Simulation summary

Task: estimate the PBEsol ΔSCF on r2SCAN+rVV10 geometries result for a surface Mo atom (bonded to O and 10 Mo, and to P of the adsorbate; 1.1 Å below the adsorbate-free surface's top heavy atom) beside intact adsorbed PH3 on Mo(110)-(2×1)-O (θ = 1/2, 3-fold hollow sites) (coverage 0.89 per nm²) (remark: its lab check passed, but had no case like this).
Answer: molybdenum 3d5/2 electron binding energy below the Fermi level after calibration against a single experimental peak 227.89 eV and Mo 3d5/2 binding energy shift relative to the substrate peak -0.01 eV